{"compound": "Sr2Ca2Bi2S", "space_group": "I4/mmm", "system": "(100) surface, 10.3 Å film", "method": "HSE12", "IP [eV]": 3.5}
{"compound": "ordered Cd0.75Zn0.25S0.75Te0.25", "space_group": "No. 160", "system": "(11-20) slab, d_slab = 8.3 Å", "method": "PBEsol+D3(BJ)", "IP [eV]": 6.1}
{"compound": "B2NP", "space_group": "Pmn21", "system": "(100) surface, 7.2 Å film", "method": "HSE06", "IP [eV]": 6.2}
{"compound": "CsSnFBr2", "space_group": "No. 11", "system": "(010) slab, d_slab = 10.9 Å", "method": "PBEsol", "IP [eV]": 5.1}
{"compound": "ordered MoSe1.5Te0.5", "space_group": "No. 10", "system": "free-standing 2D crystal, 2 ML", "method": "r2SCAN+D3(BJ)", "IP [eV]": 4.8}
{"compound": "potassium sodium phosphide KNa2P", "space_group": "No. 225", "system": "(110) slab, d_slab = 12.7 Å", "method": "LAK", "IP [eV]": 3.2}
{"compound": "ordered Mg0.2Cd0.8O", "space_group": "No. 139", "system": "(001) slab, d_slab = 11.5 Å", "method": "HSE06", "IP [eV]": 5.3}
{"compound": "cesium vanadium selenide CsVSe2", "space_group": "No. 15", "system": "(001) slab, d_slab = 8.0 Å", "method": "LDA", "IP [eV]": 3.7}
{"compound": "GaAl3N2P2", "space_group": "P3m1", "system": "(11-20) surface, 8.7 Å film", "method": "HISS", "IP [eV]": 5.8}
{"compound": "Sr2SiO4", "space_group": "Fddd", "system": "(001) surface, 6.4 Å film", "method": "HISS", "IP [eV]": 7.4}
{"compound": "In3GaAlSb5", "space_group": "Imm2", "system": "(100) surface, 4.5 Å film", "method": "LDA", "IP [eV]": 4.9}
{"compound": "rubidium mercury tin iodide Rb2Hg2SnI4", "space_group": "No. 139", "system": "(101) slab, d_slab = 18.8 Å", "method": "HSE06", "IP [eV]": 4.7}
{"compound": "Sr3CaS4", "space_group": "P4/mmm", "system": "(110) surface, 14.7 Å film", "method": "HSE06", "IP [eV]": 5.2}
{"compound": "CsAcS2", "space_group": "R-3m", "system": "(11-20) surface, 11.1 Å film", "method": "HSE06", "IP [eV]": 4.5}
{"compound": "ordered Cd0.8Zn0.2S0.6Se0.4", "space_group": "No. 8", "system": "(010) slab, d_slab = 8.2 Å", "method": "vdW-DF-cx", "IP [eV]": 5.9}
{"compound": "Ag2Cr2SiS6", "space_group": "C2/m", "system": "(010) surface, 5.1 Å film", "method": "HSE12", "remark": "not the ground state", "IP [eV]": 5.5}